First-principles data

PtNiCu2Al4 in Pmmm, under biaxial strain of +2% in the (001) plane, other dimensions fixed
functional: PBEsol
density of states within about 0.2 eV of the Fermi level: 0.253 states/eV per atom
energy relative to the unstrained cell: 9.786 meV/atom
mean in-plane stress, positive in tension: 5.838 GPa

KFe2As2 in I4/mmm, -4.5% axial strain in the [110] direction
functional: rev-vdW-DF2
density of states within about 0.2 eV of the Fermi level: 0.775 states/eV per atom
spin polarisation near the Fermi level: -53.67 %
largest spin moment on one atom: 0.947 μB

CuBSe2 in P3m1
functional: PBE
density of states within about 0.2 eV of the Fermi level: 0.259 states/eV per atom
mean Fermi velocity: 3.527 10⁵ m/s

alpha-MnS in Fm-3m, at 6 GPa
functional: revPBE
remark: not the ground state
density of states within about 0.2 eV of the Fermi level: 0.532 states/eV per atom
mean Fermi velocity: 5.732 10⁵ m/s
spin polarisation near the Fermi level: -9.97 %
largest spin moment on one atom: 3.928 μB
expt.: MnS (α, Fm-3m) at ambient pressure: ordered moment = 5 μB (for Mn, 4.2 K)

WReO6 in P4/mmm, shear strain of +2.4% between the [001] and [100] directions
functional: rev-vdW-DF2
density of states within about 0.2 eV of the Fermi level: 0.163 states/eV per atom
energy relative to the unstrained cell: 1.674 meV/atom
shear stress: 1.658 GPa

IrLi3N in Pm-3m
functional: r2SCAN
density of states within about 0.2 eV of the Fermi level: 0.414 states/eV per atom
spin polarisation near the Fermi level: -32.87 %
largest spin moment on one atom: 1.781 μB

WGeC2 in P3m1
functional: PBEsol
density of states within about 0.2 eV of the Fermi level: 0.236 states/eV per atom
mean Fermi velocity: 5.195 10⁵ m/s

Ag3Pt in Pm-3m
functional: PBE
density of states within about 0.2 eV of the Fermi level: 0.287 states/eV per atom
mean Fermi velocity: 8.465 10⁵ m/s

CoZrH3 in Cmcm, alternating spin-up and spin-down (001) planes
functional: rev-vdW-DF2
density of states within about 0.2 eV of the Fermi level: 0.511 states/eV per atom
largest spin moment on one atom: 0.000 μB
energy relative to the ferromagnetic start: 0.41 meV per Co atom

TiTaRuCu in F-43m, -2.4% biaxial strain in the (001) plane
functional: PBE
density of states within about 0.2 eV of the Fermi level: 0.829 states/eV per atom
mean Fermi velocity: 2.454 10⁵ m/s
energy relative to the unstrained cell: 1.862 meV/atom
mean in-plane stress, positive in tension: -0.552 GPa

Hf2ZrNiSi4 in Pm, -1% axial strain in the [010] direction
functional: optB88-vdW
density of states within about 0.2 eV of the Fermi level: 0.552 states/eV per atom

Ca2Au2Pb in P4/mbm, +1% uniaxial strain along [110]
functional: PBE
density of states within about 0.2 eV of the Fermi level: 0.423 states/eV per atom
uniaxial stress, positive in tension: 0.616 GPa

TiNbO4 in I-4m2, under biaxial strain of +3.6% in the (001) plane, other dimensions fixed
functional: PBE
density of states within about 0.2 eV of the Fermi level: 0.585 states/eV per atom
spin polarisation near the Fermi level: 75.97 %
largest spin moment on one atom: 0.485 μB
energy relative to the unstrained cell: 39.40 meV/atom
mean in-plane stress, positive in tension: 12.89 GPa

W2MoGeSi5 in Cm
functional: PW91
density of states within about 0.2 eV of the Fermi level: 0.109 states/eV per atom

Ta2VC3 in P-6, at the lattice parameters of Ta2VN3
functional: PBE
density of states within about 0.2 eV of the Fermi level: 0.605 states/eV per atom

β-PtAl
functional: r2SCAN
density of states within about 0.2 eV of the Fermi level: 0.317 states/eV per atom

Mg3Sb2P4 in P-43m, under biaxial strain of +2.4% in the (001) plane
functional: PBEsol
density of states within about 0.2 eV of the Fermi level: 0.221 states/eV per atom
mean in-plane stress, positive in tension: 1.468 GPa

Ta2Nb2CN3 in I4/mmm, +3% biaxial strain in the (001) plane, other dimensions held
functional: PBEsol
density of states within about 0.2 eV of the Fermi level: 0.482 states/eV per atom
energy relative to the unstrained cell: 46.67 meV/atom
mean in-plane stress, positive in tension: 21.95 GPa

Cd4As2Se in P-6m2
functional: revTPSS
density of states within about 0.2 eV of the Fermi level: 0.078 states/eV per atom

B2 CoAl in Pm-3m
functional: PBE
density of states within about 0.2 eV of the Fermi level: 0.408 states/eV per atom
mean Fermi velocity: 3.253 10⁵ m/s

VFe3N in P4/mmm, -1.5% biaxial strain in the (110) plane
functional: LDA
density of states within about 0.2 eV of the Fermi level: 1.039 states/eV per atom
spin polarisation near the Fermi level: 12.54 %
largest spin moment on one atom: 2.095 μB

CrVTe4 in P2/m
functional: LDA
density of states within about 0.2 eV of the Fermi level: 0.790 states/eV per atom
spin polarisation near the Fermi level: 67.39 %
largest spin moment on one atom: 2.567 μB

ordered PdGe0.5Si0.5 in P2_1/m
functional: PBEsol
density of states within about 0.2 eV of the Fermi level: 0.306 states/eV per atom

HfV3Si4 in Pmm2, under biaxial strain of +2% in the (100) plane, other dimensions fixed
functional: PBE
density of states within about 0.2 eV of the Fermi level: 0.675 states/eV per atom
energy relative to the unstrained cell: 11.02 meV/atom
mean in-plane stress, positive in tension: 5.661 GPa